Simulation summary

Q: What does rev-vdW-DF2 give for the reaction Si3H8* → SiH3SiHSiH3* + H* on Si-terminated NbSi2(10-12) precovered with 5.2 I per nm² (1.53 nm² cell) (remark: this method missed its lab check on clean surfaces' barriers; the layer rearranges into a higher form than its reference, and a lower one may exist; any barrier to entering the layer is left out)?
A: The transition-state energy referenced to the vapor-phase reactant is -0.16 eV.

Q: What does r2SCAN with semicore states give for an O atom (bonded to 3 In at 2.07 to 2.24 Å) in amorphous indium gallium oxide with an atomic In:Ga ratio of 2:1 (no defects, quench #8) (remark: such values missed their lab check; a learned potential made the glass)?
A: The ¹⁷O quadrupolar coupling constant C_Q is -3.93 MHz.

Task: estimate the r2SCAN+rVV10 result for one triplet O2 molecule in CaMgSi₂O₆ in the amorphous state (at one cell's bottleneck, in a ring of 2 Ca, 4 Si and 6 O atoms, centred 1.47 Å from the nearest atom of the undisturbed glass, closest contact O to O 2.34 Å, at the transition state) (remark: a learned potential made the glass; bonds of the glass change; the search can miss sites where the gas takes an electron or reacts).
Answer: sum of the net Bader charges of the molecule's atoms -0.15 e, fraction of the free-molecule spin retained on the molecule 0.93, separation of the bonded atoms in the molecule 1.242 Å, maximum displacement magnitude among the glass matrix atoms 1.82 Å and deformation energy of the glass 1.33 eV

Task: estimate the DFT (r2SCAN) result for α-WB [I41/amd].
Answer: lattice parameter a 3.1287 Å and c lattice constant 16.8977 Å
Experimentally, WB (I41/amd) has a = 3.1, c = 17 Å (tetragonal).

Task: estimate the r2SCAN+rVV10 on rescaled PBEsol geometries result for a foreign Bi atom on the (100) crystal face of copper [Fm-3m, #225] (non-reconstructed (9 -1 1) slab, steps ∥ [011], 11.4 Å terraces, 7.6 Å of step per Bi atom, E = 0 for Bi occupying a first-layer Cu lattice site at the terrace center) (remark: not checked against measurements; the guest largely left this site as it relaxed).
Answer: site energy for substitution of a top-layer Cu atom at the foot of the step 0.79 eV

Q: What does r2SCAN on HSE06 geometries give for a pair made of Sc at the Hf position and Ti at the Hf position in monoclinic hafnia (charge 0, spin 1/2, about C1 symmetry, nucleus: O with 2 Hf at 2.04 to 2.05 Å and 1 Sc at 2.12 Å, 2.7 Å from the atom with the most spin) (remark: a lower, rearranged state exists)?
A: The ¹⁷O quadrupole coupling constant is 1.32 MHz and the spin-up minus spin-down electron count in the atom's Voronoi cell is 0.080 electrons.

Q: What does harmonic transition-state theory on rev-vdW-DF2 give for the reaction RhCp(CO)2* + O* → Rh(CO)2* + cyclo[CH(O)CHCHCHCH]* on Rh(100) (remark: this method missed its lab check on barriers; the path's real top is probably higher; only an estimate, as no saddle converged)?
A: The log10 kb (s⁻¹ per site, unit coverages) at 300 °C is 3.7.

Task: estimate the rev-vdW-DF2 result for the band of the C-H stretch of CH bonded to two C and two Mo (4 modes per cell) at the reacting site before the step C5H5* + H* → CpH (earlier: CpH dissociates at a bond to H) on clean Mo(110) surface (1.1 nm² per periodic cell).
Answer: mean internuclear distance r of the bonds taking part in the stretch 1.096 Å

Q: What does PBEsol (partly with r2SCAN force constants) + T-matrix and Boltzmann transport give for Hf on Mg's site in MgO [Fm-3m] (charge +1, 1 unpaired electron, no free-carrier scattering, 1e20 defects/cm³) (remark: the same calculation in r2SCAN missed its lab check on dopants that give free carriers; the defect's scattering is probably a little low; leaves out scattering by the defect's spin or reorientation; the force constants are rough; sensitive to a small gap between the defect's levels)?
A: The κ_lat at 300 K with boundary scattering (L = 20 nm) is 15.5 W/mK, the κ_lat at 300 K with boundary scattering (L = 100 nm) is 21.9 W/mK and the κ_lat at 300 K with boundary scattering (L = 1000 nm) is 26.5 W/mK.

Q: What does r2SCAN+rVV10//rev-vdW-DF2 give for HF on ZrSi₂(021) (axes c < a < b), Si termination (remark: the same calculation in rev-vdW-DF2 missed its lab check on binding energies)?
A: The adsorption free energy in the harmonic approximation at 200 °C and 10 Pa is 0.51 eV, the adsorption free energy in the harmonic approximation at 300 °C and 10 Pa is 0.72 eV and the adsorption free energy in the harmonic approximation at 400 °C and 10 Pa is 0.94 eV.

Q: What does harmonic transition-state theory on optB88-vdW//rev-vdW-DF2 give for the reaction AlH3(N(CH3)3)* → AlH3* + N(CH3)3* on Al/Co-terminated CoAl(110) precovered with 6.6 CO per nm² (slab cell with a surface area of 0.91 nm²) (remark: the same calculation in rev-vdW-DF2 missed its lab check on clean surfaces' barriers; no saddle, and the path may rise further; may be too fast, as any rise to the separated fragments isn't counted)?
A: The log₁₀ of the forward rate constant kf (s⁻¹) at 200 °C is 0.6, the log₁₀ of the forward rate constant kf (s⁻¹) at 300 °C is 2.9, the log₁₀ of the forward rate constant kf (s⁻¹) at 400 °C is 4.6 and the log₁₀ of the reaction probability per gas-surface collision at 300 °C, without blocking by the layer is 0.0.

Q: What does DFT (r2SCAN) give for a pair made of Ga at the Al position and Si at the Al position in aluminum nitride (charge -1, atom: N with 1 Si at 1.68 Å, 2 Al at 1.88 Å and 1 Ga at 2.18 Å, 1.7 Å from the defect)?
A: The N Bader charge q (ground state) is -2.31 e and the Bader charge difference Δq of N (defective minus pristine crystal) is 0.10 e.